- La3AgSnS7 in P63, (10-10) surface: r2SCAN surface energy 0.6 J/m²
- GaMg$_{2}$AgS$_{4}$ in #121, (102)-oriented surface: r2SCAN+rVV10 surface energy 0.7 J/m²
- ordered Zn$_{2}$Hf$_{0.125}$Ti$_{0.875}$O$_{4}$ in #12, (001)-oriented surface: r2SCAN surface energy 1.2 J/m²
- Ag$_{5}$Mg$_{2}$Li$_{2}$ in #2, (011)-oriented surface: r2SCAN surface energy 0.8 J/m²
- ZnBe3Te4 in P-43m, (331) surface: r2SCAN+rVV10 surface energy 0.7 J/m²
- Zr$_{2}$O in #149, (2$\bar{1}$$\bar{1}$2)-oriented surface: PBEsol surface energy 1.9 J/m²
- ordered Mg$_{0.8}$Cd$_{0.2}$S in #160, (11$\bar{2}$3)-oriented surface: r2SCAN (remark: may be polar) surface energy 0.8 J/m²
- TiPbO$_{4}$ in #13, (021)-oriented surface: r2SCAN surface energy 1.1 J/m²
- In$_{6}$Ni$_{4}$Y in #187, (21$\bar{3}$0)-oriented surface, spin polarization neglected: r2SCAN surface energy 1.1 J/m²
- Lu5Si3C in P63/mcm, (10-11) surface: r2SCAN surface energy 1.4 J/m²
- LaBiSe in P4/nmm, (110) surface: r2SCAN surface energy 0.6 J/m²
- Sr$_{4}$GeAs$_{4}$ in #218, (210)-oriented surface: r2SCAN+rVV10 (remark: may be polar) surface energy 0.8 J/m²
- Mg(BF4)F in C2/c, (100) surface: r2SCAN surface energy 0.3 J/m²
- MgK$_{4}$Br$_{6}$ in #167, (12$\bar{3}$2)-oriented surface: r2SCAN+rVV10 surface energy 0.3 J/m²
- Al$_{5}$ZnHf$_{2}$ in #55, (031)-oriented surface: r2SCAN surface energy 1.5 J/m²
- Nb7Ga24Sb in P4/mmm, (112) surface: r2SCAN (remark: perhaps lowered by a distortion) surface energy 0.9 J/m²
- Hf4NbN5 in R-3m, (01-12) surface: r2SCAN surface energy 1.8 J/m²
- Cs2AgTaS4 in Fddd, (011) surface: r2SCAN surface energy 0.1 J/m²
- kieserite (MgSO$_{4}$·H$_{2}$O), (010)-oriented surface: r2SCAN+rVV10 surface energy 0.8 J/m²
- Ta$_{2}$MgN$_{3}$ in #193, (11$\bar{2}$1)-oriented surface: LDA surface energy 3.0 J/m²
- La$_{4}$Sb$_{3}$O$_{4}$ in #38, (013)-oriented surface: r2SCAN+rVV10 surface energy 0.8 J/m²
- BaRuGa3 in Pm-3m, (100) surface: PBEsol surface energy 1.0 J/m²
- Zr5NiSb3 in P63/mcm, (10-10) surface, no spin: PBEsol surface energy 1.3 J/m²
- Dy2Ni2Cu in Immm, (013) surface, no spin: r2SCAN surface energy 1.4 J/m²
- CuHf$_{2}$As in #11, (012)-oriented surface: r2SCAN+rVV10 surface energy 1.9 J/m²
- NiAs-type nickel bismuthide, (10$\bar{1}$1)-oriented surface, spin polarization neglected: r2SCAN surface energy 0.8 J/m²
- Re4As6Se3 in R3m, (01-12) surface: r2SCAN+rVV10 surface energy 1.0 J/m²
- HgCu$_{2}$SiTe$_{2}$S$_{2}$ in #5, (100)-oriented surface: r2SCAN surface energy 0.3 J/m²
- CrCa$_{11}$Sr$_{4}$O$_{16}$ in #139, (001)-oriented surface: r2SCAN (remark: may be polar) surface energy 0.6 J/m²
- TiLa$_{3}$O in #221, (100)-oriented surface: r2SCAN+rVV10 surface energy 1.0 J/m²
- AlFeV$_{6}$ in #200, (321)-oriented surface: r2SCAN surface energy 2.7 J/m²
- MoTaB in #127, (112)-oriented surface: r2SCAN surface energy 3.3 J/m²